Simulation summary

[PBE0-D3(BJ)//ωB97X-D3(BJ)] gas-phase formation of TiH(CH3)Cl2 and Al(CH3)2Cl from Ti(CH3)Cl3 and AlH(CH3)2 via ligand exchange (remark: not checked against measurements): enthalpy change from reactants to products at 298 K = 20.8 kJ mol⁻¹
[rev-vdW-DF2//r²SCAN+rVV10] α-Al2O3(0001), hydroxylated, 15.3 bridging OH groups/nm², reaction O-H* + [Cu(iPr-amd)]2 → O-Cu2(iPr-amd)* + HiPr-amd (first ligand exchange; iPr-amd = N,N'-diisopropylacetamidinato), A = 1.37 nm² per surface cell (remark: not checked against measurements): E_ads before reaction (negative = bound) = -1.42 eV, E_rxn (separated products vs. separated reactants) = 0.12 eV, energy of the separated products relative to the separated reactants, at the best site found = 0.04 eV, energy of reaction from isolated reactants to adsorbed products, before any product desorbs = -0.22 eV, desorption energy E_des (gaseous product) = 0.34 eV
[LAK on r²SCAN geometries] InGaZnO4 (R3m) with V on 11.1% of the Ga sites (1.4×10²¹ cm⁻³), crystal with Ga and Zn in separate layers, periodic array of neutral dopants, at the undoped r2SCAN lattice, site symmetry m, no spin-orbit coupling (remark: not checked against measurements; another form is close in energy, and other methods may prefer it): relative conduction band velocity at EF assuming one electron per dopant (doped over undoped, with the dopant-array band-folding correction) = 0.89, retained spectral weight (unfolded conduction band, at the level for 1 electron/dopant) = 83 %, V-derived fraction of the conduction band (CB) at the nominal Fermi level for one electron per impurity = 11 %, conduction-band character from the original atom on the dopant site before substitution, at the one-electron-per-dopant Fermi level = 1.9 %
[r²SCAN-D4//ωB97X-D3(BJ)] gas-phase dissociative ionization e⁻ + La(OH)(OEt)2 → La(OEt)2⁺ + OH + 2 e⁻ (remark: not checked against measurements): thermochemical onset at 0 K = 9.70 eV
[r²SCAN on r²SCAN+rVV10 geometries] bare anatase TiO2(101), surface Ti atom (bonded to 5 O, and to Cl of the adsorbate; 0.8 Å below the adsorbate-free surface's top heavy atom; one of 3 alike) beside intact adsorbed ZrCl4, coverage 0.86 per nm² (remark: less sure, as electrons probably drifted into a level that the hole pulls down): QTAIM charge of Ti in the presence of the core hole, including the hole's charge = 2.05 e
[TASK on r²SCAN geometries] bulk InAs (F-43m) in which 3.12% of the indium sites are occupied by yttrium (impurity density 5.6×10²⁰ cm⁻³), neutral dopant repeated periodically, cell clamped at the dopant-free r2SCAN+rVV10 lattice, SO coupling ignored (remark: not checked against measurements): ΔE_VBM (doped minus undoped, host cores aligned) = -0.065 eV, valence-band-edge spectral weight after doping = 97 %, yttrium character of the valence band edge = 2.0 %, change in CBM energy due to doping, with the host atom cores as reference = 0.093 eV, unfolded weight at the conduction band edge Ec = 93 %, Y-projected weight of the conduction-band edge = 0.4 %
[r²SCAN] amorphous In-Ga oxide (In:Ga = 1:5), O atom (bonded to 3 Ga at 1.88 to 1.93 Å), defect-free, quenched sample 5 (remark: such values missed their lab check; a learned potential made the glass): ¹⁷O quadrupole coupling C_Q (eQV_zz/h) = 6.78 MHz, quadrupole asymmetry parameter η = 0.14
[RPBE//r²SCAN+rVV10] F adsorbed on clean cubic TaN(100), coverage 15.6 nm⁻², reaction F(g) → F(surface), surface area of 0.77 nm² per cell (remark: not checked against measurements; a rebuilt layer, which a real surface needn't reach; r2SCAN+rVV10's magnetism here may be an artefact; the slab may be too thin; the starting surface has a lower form): mean energy change of the reaction on going from zero to this coverage = -5.23 eV
[HSE06 on r²SCAN geometries] a-Ga-Zn-O (cation ratio Ga:Zn = 1:5), O atom (bonded to 4 Zn; 3.77 Å from the defect) at an O vacancy (charge +2; the missing O was bonded to 4 Zn; nearest metals Zn at 2.0 Å, Zn at 2.2 Å, Zn at 2.6 Å, Zn at 2.9 Å and Zn at 3.3 Å) (remark: such values missed their lab check; a learned potential made the glass; the sign means little, as η is near 1): ¹⁷O quadrupole coupling C_Q (eQV_zz/h) = -1.55 MHz
[HSE06] zinc-blende GaAs (F-43m), interstitial N, in its lowest form at each charge (remark: the spin is unsure): minimum principal component of the elastic dipole tensor, charge state +1, Fermi level at the valence band maximum (positive for expansion) = -4.8 eV, elastic dipole P_mid (intermediate eigenvalue, positive for outward expansion of the crystal), charge +1, EF = VBM = 7.6 eV, P1 in the +1 charge state for EF = Ev (elastic dipole principal values ordered P1 ≥ P2 ≥ P3, positive for dilatation of the crystal) = 13.8 eV
[rev-vdW-DF2] reaction Si3H8* → SiH3SiH2* + SiH3* on Si-terminated tetragonal MoSi2(112) precovered with 5.6 I per nm², in-plane cell area 1.24 nm² (remark: this method missed its lab check on clean surfaces' barriers; the surface itself rearranges; the layer rearranges into a higher form than its reference, and a lower one may exist; the barrier may be far too high, as the path may not begin at the reactant's lowest pose; the search may have missed a lower arrangement of the layer; only an estimate, as no saddle converged): reverse activation energy relative to the separately adsorbed products = 2.46 eV
[HSE06 on r²SCAN geometries] amorphous oxide with a metal composition of In:Ga:Zn = 1:3:6, nearest metal to an H on metal at an O vacancy holding two H (charge 0) (remark: such values missed their lab check; a learned potential made the glass; some sites include a lasting rearrangement of the glass): gallium-71 quadrupolar coupling magnitude C_Q averaged across 7 sites where the atom is gallium = 19.4 MHz, ⁷¹Ga nuclear quadrupole coupling constant C_Q (smallest absolute value, 7 sites with Ga in that position) = 8.6 MHz, maximum absolute ⁷¹Ga quadrupolar coupling constant C_Q among 7 sites where that atom is Ga = 31.5 MHz, 1σ site-to-site scatter of the unsigned ⁷¹Ga quadrupole coupling C_Q (e²qQ/h) for 7 sites where the atom in question is Ga = 8.2 MHz